Computed values

Compound  Symmetry  Theory  Result
HfFeIrIn  F-43m  r2SCAN  states at the Fermi level 0.43 per eV per atom
PaNI  R3̄m, #166  r²SCAN+rVV10  sizes of spin moments (with spin-orbit coupling, Pa) 0.41 μB
Cs₂BeP₂Se₆  C2/c, #15  r²SCAN+rVV10  nearest neighbours (P–Se) 2.15 Å; nearest neighbours (Be–Se) 2.26 Å; nearest neighbours (Cs–Se) 3.62 Å
CsP₄H₇  P1, #1  r²SCAN with spin–orbit coupling  valence spin splitting 0.00 meV; conduction spin splitting 3 meV
Ca₂GeN₂  Cmce, #64  r2SCAN  sunlight absorbed by an opaque piece 72 %; daylight through a 10 nm film 76 %; width of hyperbolic range 0.80 eV; mean interband ε2 from 800 to 2500 nm 5.0
Ag2FeGeS4  I-4  r2SCAN  mean Bader charge (Ag) 0.45 e; mean Bader charge (Fe) 1.08 e; mean Bader charge (Ge) 1.38 e; mean Bader charge (S) -0.84 e
SrZn₂WN₄  I4̄2m, #121  r2SCAN  gap slope with pressure 21.6 meV/GPa; computed gap slope with log volume -2.25 eV; computed least direct gap slope with log volume -1.97 eV; hydrostatic bulk modulus 104 GPa
Mg₂SnCl₆  P3̄1m, #162  r²SCAN with spin–orbit coupling  r2SCAN gap with the coupling 3.68 eV
tin(IV) oxide  I4/m, #87  r²SCAN shifted to the HSE06 gap  onset of direct absorption at 1 per μm 4.38 eV; computed onset above band gap 0.71 eV; onset of direct absorption at 10 per μm 5.03 eV; direct absorption at 589 nm 0.00 per μm; efficiency of an ideal solar cell 0.5 μm thick by direct absorption 0.0 %
Ba₂Au₃In  Fmmm, #69  r2SCAN  states at Fermi level with spin-orbit coupling 0.64 per eV per atom
LaPdAu₃  P2₁/m, #11  r2SCAN  volume 21 Å³ per atom
Bi₂Te  P3̄m1, #164  r²SCAN+rVV10  nearest neighbours (Bi–Bi) 3.05 Å; nearest neighbours (Bi–Te) 3.08 Å